According to ωB97M-V//r2SCAN+rVV10, the reaction MoOCl3* + H2 → MoHCl3(OH)* on amorphous Al$_{2}$O$_{3}$ surface of 7.2 OH/nm² carrying the O-MoOCl$_{3}$* product of the MoOCl$_{4}$ step O-H* + MoOCl$_{4}$ → O-MoOCl$_{3}$* + HCl (lateral cell area: 1.11 nm²) (remark: not checked against measurements; one patch of a glass that a learned potential made; the slab has a lower form) has an activation barrier (from the adsorbed state) of 2.13 eV, a transition-state energy (relative to the separated reactants) of 1.98 eV and a reaction energy (from the separated reactants to the adsorbed products, with the surface annealed) of 0.30 eV. At the optB88-vdW//r2SCAN+rVV10 level, the reaction Mo(CO)6 → Mo(CO)5* + CO on β-Si$_{3}$N$_{4}$(0001) slab with surface densities of 6.0 nm⁻² for Cl and 6.0 nm⁻² for NH (lateral cell area: 1.50 nm²) (remark: r2SCAN+rVV10 missed its lab check on barriers) shows an activation barrier (from the adsorbed state) of 1.50 eV and a transition-state energy (relative to the separated reactants) of 1.02 eV. At the r2SCAN+rVV10 level, the etch step (*O)3HfF + HF(g) + H2O(g) → (*O)2HfF2···*OH + H2O(g) (HF adding across the Hf-O back bond, with H2O as the proton's relay; Hf in place of the reacting Si atom) on α-cristobalite SiO2(101) with 4.9 single silanols per nm² (1.63 nm² cell) (remark: this method missed its lab check on barriers; no saddle was found) shows an activation barrier (from the start of the path) of 0.00 eV. According to r2SCAN+rVV10, the reaction GeH4(g) → GeH3* + H* (dissociative adsorption) at the two atoms of one dimer (bare Ge and bare Ge) on otherwise Cl-terminated Ge(001)-(2×1) (2.56 nm² slab cell) (remark: this method missed its lab check on barriers) has an activation barrier (from the adsorbed state) of 1.00 eV and a transition-state energy (relative to the separated reactants) of 0.35 eV. According to r2SCAN+rVV10, the etch step (*Si)GeHF2 + HCl(g) → *SiH + GeHClF2(g) (HCl breaking the last Ge-Si back bond) on Si(111) with a single hydrogen atom chemisorbed on each first-layer silicon atom (periodic slab with a lateral area of 1.15 nm²) (remark: this method missed its lab check on barriers) has an activation barrier (from the adsorbed state) of 1.65 eV, a transition-state energy (relative to the separated reactants) of 1.38 eV and a reverse barrier (from the adsorbed products) of 1.73 eV. According to r2SCAN+rVV10, the reaction N-AlMe(OiPr)* + NH2 → N-AlMe(OCMe2)* + NH3 (hydrogen abstraction by a radical; following N-H* + AlMe2(OiPr) → N-AlMe(OiPr)* + CH4; the grafted Al is bonded to one N and one NH2 of the surface) on AlN(10$\bar{1}$0) passivated with one NH$_{2}$ group per top-layer Al and one H atom per top-layer N (periodic cell with a 0.93 nm² cross section) (remark: not checked against measurements; no saddle was found) has an activation barrier (from the start of the path) of 0.00 eV and an overall barrier (largest rise from any state to a later one, desorption included) of 0.28 eV. At the ωB97M-V//r2SCAN+rVV10 with a CCSD(T) cluster correction level, the reaction Br* + H* → HBr(g) (recombinative desorption) at the two atoms of one dimer (Si-Br and Ge-H) on otherwise H-terminated Si(001)-(2×1) (2.36 nm² slab cell) (remark: r2SCAN+rVV10 missed its lab check on barriers; no saddle was found) shows an activation barrier of 2.80 eV. According to rev-vdW-DF2//r2SCAN+rVV10, the reaction HCOOH → O2CH* + H* (by O-H scission, with the H going to the surface's N) on bare TiN(100) (1.16 nm² cell) (remark: r2SCAN+rVV10 missed its lab check on barriers) has an activation barrier (from the adsorbed state) of 0.01 eV and a transition-state energy (relative to the separated reactants) of -1.00 eV. At the rev-vdW-DF2//r2SCAN+rVV10 level, the etch step NF3(g) → 2 F (each on 3 Co) + NF (on 3 Co) (NF3 breaking its N-F bond) on uncovered Co(0001) surface (lateral cell area of 0.84 nm²) (remark: not checked against measurements) shows an activation barrier (from the adsorbed state) of -0.04 eV, a transition-state energy (relative to the separated reactants) of -0.32 eV, a reverse barrier of 5.31 eV and an overall barrier (largest rise from any state to a later one) of 0.00 eV. According to ωB97M-V//r2SCAN+rVV10, the reaction RuCpEt(CO)2 → Ru(C5H5)Et(CO)* + CO (RuCpEt(CO)2 = dicarbonyl(cyclopentadienyl)(ethyl)ruthenium) on hydroxylated m-ZrO$_{2}$($\bar{1}$11) with 4.5 × 10¹⁴ bridging OH/cm² (lateral cell area: 1.33 nm²) (remark: r2SCAN+rVV10 missed its lab check on barriers) has an activation barrier (from the adsorbed state) of 1.82 eV and a transition-state energy (relative to the separated reactants) of 0.86 eV. At the ωB97M-V//r2SCAN+rVV10 level, the reaction iPrOH → OiPr* + H* (by O-H scission; iPrOH = isopropanol) on amorphous HfO$_{2}$ surface with an OH density of 6.7 nm⁻² (lateral cell area: 1.19 nm²) (remark: r2SCAN+rVV10 missed its lab check on barriers; one patch of a glass that a learned potential made) shows an activation barrier (from the adsorbed state) of 0.72 eV and a transition-state energy (relative to the separated reactants) of -0.60 eV. According to r2SCAN+rVV10, the reaction Hacac → acac* + H* (by O-H scission; Hacac = acetylacetone (enol)) on disordered RuO2 layer on Ru(0001), with 3.8 OH per nm² (a model of ruthenium's native oxide) (1.57 nm² cell) (remark: this method missed its lab check on barriers; a lower path may exist; one patch of a glass that a learned potential made) has an activation barrier (from the adsorbed state) of 0.44 eV and a transition-state energy (relative to the separated reactants) of -0.99 eV. According to rev-vdW-DF2 on r2SCAN+rVV10 geometries, the reaction P=O + NH3 → P(NH2)-OH of one molecule with one P=O bond in PSG with a 1:8 P:Si atomic ratio (modeled as Si$_{32}$P$_{4}$O$_{74}$) (average of 3 typical bonds) (remark: barely checked against measurements; the glass is a bond-switching model; probably about 0.2 eV too low, to judge by coupled cluster on molecules; at some sites it includes the molecule's move from another atom, where it may react more easily) has an activation barrier (from the molecule's lowest state beside the bond) of 1.69 eV. At the HSE06-D3(BJ)//r2SCAN+rVV10 level, the ligand transfer F* + SiCl2(CH3)2 → Cl* + SiFCl(CH3)2, which hands Cl to a top Al atom (originally bonded to 5 F) on α-AlF3(01-12) at its fivefold site (1.92 nm² cell) (remark: r2SCAN+rVV10 missed its lab check on barriers) shows an activation barrier (from the adsorbed state) of 0.38 eV, a transition-state energy (relative to the separated reactants) of -0.58 eV and a reverse barrier (from the adsorbed products) of 0.46 eV. At the optB88-vdW//r2SCAN+rVV10 level, the reaction Et2S → C2H5S* + C2H5* (Et2S = diethyl sulfide) on Cu (111), bare (lateral cell area: 0.88 nm²) (remark: r2SCAN+rVV10 missed its lab check on barriers; a structure isn't fully relaxed) shows an activation barrier (from the adsorbed state) of 1.43 eV and a transition-state energy (relative to the separated reactants) of 0.45 eV. According to rev-vdW-DF2//r2SCAN+rVV10, the reaction C2H4(g) → C2H4* (addition to dangling bonds; one C atom bonds to each site) at two neighbouring atoms of a step's edge (bare C and bare C) on 4H-polytype SiC, (0001) surface with bilayer steps, remaining dangling bonds terminated by H (2.62 nm² slab cell) (remark: r2SCAN+rVV10 missed its lab check on barriers; a spin crossing wasn't calculated; a structure isn't fully relaxed; its electronic state is in doubt) has an activation barrier (from the adsorbed state) of 0.29 eV, a transition-state energy (relative to the separated reactants) of 0.05 eV, a reverse barrier of 3.30 eV and an overall barrier (largest rise from any state to a later one) of 0.29 eV.